Computed values

compound; space group; theory; result
orthorhombic Sn₃SrSb₄; Pnma; r²SCAN+rVV10; "absorptive part of the interband relative permittivity at 3 eV 24; absorptive part of the interband relative permittivity at 5 eV 6.8"
cubic MoKCs₂Br₆; Fm-3m; r²SCAN+U+rVV10; "average net Bader charge per Cs atom 0.88 e; average net Bader charge per K atom 0.82 e; average net Bader charge per Mo atom 1.57 e; average net Bader charge per Br atom -0.69 e"
Li3Cr2TiO6; P-1; r²SCAN with spin–orbit coupling; "orbital moment per Cr atom for M ∥ [−0.03 1 −0.45] -0.024 Bohr magnetons; orbital moment per Ti atom for M ∥ [−0.03 1 −0.45] -0.012 Bohr magnetons; orbital moment per Cr atom for M ∥ [0.13 0.73 1] -0.022 Bohr magnetons; orbital moment per Ti atom for M ∥ [0.13 0.73 1] -0.009 Bohr magnetons"
orthorhombic AlPd₂La₆; Immm; r2SCAN; ΔHf -0.47 eV per atom
monoclinic TiO₅Se; C2/c; r2SCAN; CBM effective mass 4.80 m_0
tetragonal ZnNi₅Mg₂B₂; P4/mbm; r2SCAN; mass per unit volume 6.57 g/cm^3
tetragonal Pt₇Zr; I4/mmm; r2SCAN; "elastic tensor component C11 307 GPa; elastic tensor component C12 232 GPa; elastic tensor component C13 207 GPa; elastic tensor component C33 325 GPa; elastic tensor component C44 95.4 GPa; elastic tensor component C66 113 GPa"
monoclinic U₂NaCs₃Te₆; C2/m; r²SCAN+rVV10; "abs(m_spin) on U (SOC) 2.08 Bohr magnetons; net spin magnetisation including spin-orbit coupling 3.83 μB per formula unit"
rhombohedral Ta₃ZnMg₄N₈; R-3m; r2SCAN; DOS(EF) 0.16 per eV per atom
trigonal TiLiRbCl₆; P312; r²SCAN+rVV10; "average net Bader charge per Rb atom 0.89 e; average net Bader charge per Li atom 0.91 e; average net Bader charge per Ti atom 2.13 e; average net Bader charge per Cl atom -0.65 e"
tetragonal In₈PdCa₂; P4/mmm; r2SCAN; DOS(EF) 0.39 per eV per atom
NaFeCl3; P21/m; r²SCAN+U+rVV10; b-axis hole mass mh,b 8.5 m_0